{"compound": "wurtzite AlN", "system": "Ge dopant on an Al site, direction-averaged, q = -1, n_def = 1e20 cm⁻³, carrier-phonon scattering not included", "method": "HSE06 (partly with r2SCAN force constants) + T-matrix and Boltzmann transport", "remark": "the same calculation in r2SCAN missed its lab check on dopants that give free carriers", "κ_lat at 300 K with the defects modeled as pure mass disorder [W/mK]": 186}
{"compound": "corundum-type Ga2O3", "system": "Hf dopant on a Ga site, direction-averaged, q = +1, n_def = 1e20 cm⁻³, carrier-phonon scattering not included", "method": "r2SCAN + T-matrix and Boltzmann transport", "remark": "this method missed its lab check on dopants that give free carriers", "κ_lat at 300 K with the defects modeled as pure mass disorder [W/mK]": 14.2}
{"compound": "4H-SiC", "system": "Ti dopant on a C site, 4H, C(h) site, q = +2, Ti off-site in an interstitial-vacancy-like geometry, no phonon-carrier scattering, n_def = 1e20 cm⁻³, isotropic average", "method": "PBEsol (partly with r2SCAN force constants) + T-matrix and Boltzmann transport", "remark": "the same calculation in r2SCAN missed its lab check on dopants that give free carriers; the defect's scattering is probably a little low; from a small supercell, whose images affect the defect strongly", "κL (300 K, defect IFC perturbation only) [W/mK]": 159}
{"compound": "c-Si", "system": "substitutional N, 1×10²⁰ cm⁻³ of defects in the +1 charge state, neglecting phonon-carrier scattering", "method": "HSE06 (partly with r2SCAN force constants) + T-matrix and Boltzmann transport", "remark": "the same calculation in r2SCAN missed its lab check on dopants that give free carriers", "κ_lat at 300 K with boundary scattering (L = 20 nm) [W/mK]": 14.4, "κ_lat at 300 K with boundary scattering (L = 100 nm) [W/mK]": 31.4, "κ_lat at 300 K with boundary scattering (L = 1000 nm) [W/mK]": 61.8}
{"compound": "ZnInGaO4", "space_group": "R3m, No. 160", "system": "vanadium dopant on an In site, modeled as ordered, q = +2 defects at 1E20/cm³, no phonon scattering by electrons or holes", "method": "HSE06 (partly with r2SCAN force constants) + T-matrix and Boltzmann transport", "remark": "the same calculation in r2SCAN missed its lab check on dopants that give free carriers; the defect's scattering is probably a little low; the change in the bonds probably reaches beyond the atoms calculated; the real, disordered material conducts heat much less well", "κ_lat perpendicular to c at 300 K [W/mK]": 19.8, "lattice thermal conductivity along the c axis at 300 K [W/mK]": 15.5}
{"compound": "β-Si3N4", "space_group": "P63/m", "system": "C on Si's site, charge -2, C relaxed off the site, no free-carrier scattering, 1e20 defects/cm³, averaged over directions", "method": "PBEsol (partly with r2SCAN force constants) + T-matrix and Boltzmann transport", "remark": "the same calculation in r2SCAN missed its lab check on dopants that give free carriers; this method makes the pure crystal's conductivity far too high", "κ_lat at 300 K with the defects modeled as pure mass disorder [W/mK]": 148}
{"compound": "zinc-blende GaAs", "system": "B dopant on a Ga site, neutral charge state", "method": "PBEsol (partly with r2SCAN force constants) + T-matrix and Boltzmann transport", "remark": "the same calculation in r2SCAN missed its lab check", "lattice thermal conductivity at 300 K for a defect concentration of 1 × 10¹⁷ cm⁻³ [W/mK]": 35.9, "κph (T = 300 K, n_def = 1 × 10¹⁸ cm⁻³) [W/mK]": 35.8, "300 K lattice thermal conductivity at a defect density of 1E19 cm-3 [W/mK]": 34.4, "κph (T = 300 K, N_def = 1 × 10²⁰ cm⁻³) [W/mK]": 26.8, "phononic thermal conductivity at 300 K with 1 × 10²¹ defects per cubic centimetre [W/mK]": 13.4}